Simulation summary

* PdTlF$_{6}$ in P2$_{1}$/c, transition: Néel: HSE06 fit to orders, Monte Carlo Néel temperature T$_{N}$ from a fit to HSE06 energies of magnetic orderings 13 K
* FeBi$_{2}$O$_{6}$ in C2/c, transition: Néel: HSE06 fit to orders, Monte Carlo Néel temperature T$_{N}$ from a fit to HSE06 energies of magnetic orderings 17 K
* FeO in I4/mmm: HSE06 fit to orders, Monte Carlo (remark: classical, and 330 K with the quantum factor) Néel temperature T$_{N}$ from a fit to HSE06 energies of magnetic orderings 220 K; vs measured: FeO (wüstite, Fm-3m): Néel temperature 198 K (iron-deficient Fe1-xO)
* MnCuTlS2 in I-4m2, tetragonal, transition: Néel: HSE06 fit to orders, Monte Carlo Néel temperature T$_{N}$ from a fit to HSE06 energies of magnetic orderings 203 K
* VO in Pmmn, transition: Néel: HSE06 fit to orders, Monte Carlo Néel temperature T$_{N}$ from a fit to HSE06 energies of magnetic orderings 728 K